1. Sn3Ni4La2Ge (space group P-4m2): r²SCAN electrons per atom (filled shells, La 5d) 2.2, band centre from the Fermi level (filled shells, La 5d) -2.46 eV, electrons per atom (filled shells, La 4f) 0.2, band centre from the Fermi level (filled shells, La 4f) -1.65 eV, electrons per atom (filled shells, Ni 3d) 8.9, band centre from the Fermi level (filled shells, Ni 3d) -1.76 eV
2. MnRbP (space group P4/nmm): r2SCAN+rVV10 distance to the next valence band of its spin 0.00 eV
3. barium cuprate (space group P4/mmm): HSE06 mean electron mass 0.39 electron masses
4. C12H18MnO14S2 (space group P-1): r2SCAN+U+rVV10 other spins edge below the valence band top 1.02 eV, other spins edge above the conduction band bottom 0.00 eV
5. ScNb6Sn5 (space group R-3m): r²SCAN interband ε2 (0.5 eV) 73, interband ε2 (0.75 eV) 51, interband ε2 (1 eV) 41, interband ε2 (1.25 eV) 31, interband ε2 (1.5 eV) 27, interband ε2 (2 eV) 19
6. MgInGa (space group F-43m): r²SCAN permittivity at 633 nm (ε1) 19, permittivity at 633 nm (ε2) 31
7. NbMnCa2O6 (space group P2_1/m): r2SCAN+U gap slope with pressure -17.7 meV/GPa, theoretical gap slope with log volume 2.74 eV, theoretical least direct gap slope with log volume 2.64 eV, log moment slope with log volume 0.27, hydrostatic bulk modulus 154 GPa
8. UCsTe2Cl (space group P2_1/m): HSE06 theoretical band gap 1.5 eV